DFT results

cubic In2SiCl6 [Fm-3m] by DD-RSH-CAM with spin-orbit coupling -> calculated Eg 3.70 eV
YPd2Sb [Fm-3m] by HSE -> calculated Eg 0.00 eV
cubic ThCaF6 [Fm-3m] by HSE -> calculated Eg 8.89 eV
cubic TaNa3S4 [I-43m] by HSE -> calculated Eg 3.11 eV
monoclinic Bi2Br3F3 [C2/m] by GGA-PBE -> calculated Eg 2.59 eV
tetragonal GeSi2O6 [I-42m] by HSE -> calculated Eg 6.87 eV
Ni3AlSi [Pnma] by GGA-PBE -> calculated Eg 0.00 eV
rhombohedral WVC2 [R-3m] by r²SCAN -> calculated Eg 0.00 eV